Simulation summary

compound & space group & theory & formation energy [eV/atom] \\
\hline
Mg$_7$Sn & P$\bar{6}$m2 & r2SCAN meta-GGA & -0.04 \\
Y$_4$CoSn$_8$ & Pmm2 & r2SCAN meta-GGA & -0.56 \\
CaPd$_2$SnSb & P4/nmm & r2SCAN meta-GGA & -0.76 \\
Rb$_4$NaMg$_3$F$_{12}$ & Im$\bar{3}$m & r2SCAN meta-GGA & -3.23 \\
NaDyS2 & R-3m & r2SCAN meta-GGA & -2.15 \\
Tl$_3$CrU$_2$S$_6$ & C2/m & r2SCAN+rVV10 & -1.14 \\
NbV & Pm$\bar{3}$m & r2SCAN meta-GGA & 0.03 \\
Sr2NiPtN & P4/mmm & r2SCAN meta-GGA & -0.69 \\
C11H16O3 & C2221 & r2SCAN+rVV10 & -0.32 \\
Nb$_2$CuSi$_2$ & C2/m & r2SCAN meta-GGA & -0.52 \\
Cs$_7$Au$_4$F & C2/m & r2SCAN meta-GGA & -0.68 \\
TlIn$_2$CrBr$_6$ & P2$_1$/c & r2SCAN+U+rVV10 & -0.86 \\
Ba$_2$PdZn$_6$Ga & R$\bar{3}$m & r2SCAN meta-GGA & -0.33 \\
FrFe$_2$Cl$_6$ & C2 & r2SCAN+U+rVV10 & -1.32 \\
TiW3 & Immm & r2SCAN meta-GGA & -0.06 \\
VRh$_6$Pd & P4/mmm & r2SCAN meta-GGA & -0.19 \\